Computed values

| crystal | space group | system | functional | nearest-neighbor distance averaged over all atoms [angstrom] | film thickness t from the outermost nuclear positions [angstrom] | shortest interatomic distance [angstrom] |
|---|---|---|---|---|---|---|
| HfNi2Ge2 | P4/nmm, #129 | (100) facet, film thickness 5.6 Å | r²SCAN | 2.399 | 4.693 | 2.245 |
| MnMgF4 | C2/c, #15 | (010) facet, film thickness 10.8 Å | HSE | 1.975 | 9.853 | 1.944 |